At the r2SCAN level, NiSi in #59 shows an rms displacement of Ni along the a axis at 298 K of 0.080 Å, a Ni rms displacement from equilibrium along b, ⟨u_b²⟩^(1/2), at 298 K of 0.073 Å, an rms thermal displacement of Ni atoms parallel to c at 298 K of 0.058 Å, an rms displacement of Si along the a axis at 298 K of 0.079 Å, a Si rms displacement from equilibrium along b, ⟨u_b²⟩^(1/2), at 298 K of 0.074 Å and an rms thermal displacement of Si atoms parallel to c at 298 K of 0.058 Å.